DFT results

At the r2SCAN meta-GGA level, Zn2CaF6 (P-31m) shows a net spin moment of 0.00 μB/atom.
At the r²SCAN+rVV10 level, Bi8Se3 (R-3m) shows a net spin moment of 0.00 μB/atom.
According to HSE06 hybrid DFT, CrMgP2O7 (C2) (remark: the magnetic order is undecided) has a net spin moment of 0.00 μB/atom.
At the r2SCAN meta-GGA level, C40 molybdenum disilicide shows a net spin moment of 0.00 μB/atom.
At the r2SCAN meta-GGA level, Ag2HgGeTe4 (I-4) shows a net spin moment of 0.00 μB/atom.
According to r2SCAN meta-GGA, Be2ZnTe3 (Cc) has a net spin moment of 0.00 μB/atom.
According to r2SCAN meta-GGA, PbLaBa (I4/mmm) has a net spin moment of 0.00 μB/atom.
At the HSEsol level, CaFe2O4-type calcium gallate shows a net spin moment of 0.00 μB/atom.
At the r²SCAN+U level, CoMgGe2O6 (C2/c) shows a net spin moment of 0.00 μB/atom.
At the r²SCAN+U level, FeMnCsF6 (Imma) shows a net spin moment of 0.00 μB/atom.
At the r²SCAN+rVV10 level, InNbHf2 (P4/mmm) shows a net spin moment of 0.00 μB/atom.
At the r2SCAN meta-GGA level, AlCuGeSe4 (I-4) shows a net spin moment of 0.00 μB/atom.
According to DFT (PBEsol), BaPd2Sn (Pmmn) has a net spin moment of 0.00 μB/atom.
According to r2SCAN meta-GGA, Y2InN (P63/mmc) has a net spin moment of 0.00 μB/atom.
At the r2SCAN meta-GGA level, Th3Al4 (Immm) (remark: the magnetic order is undecided) shows a net spin moment of 0.16 μB/atom.
According to r2SCAN meta-GGA, Cu4SrSi (P-6m2) has a net spin moment of 0.00 μB/atom.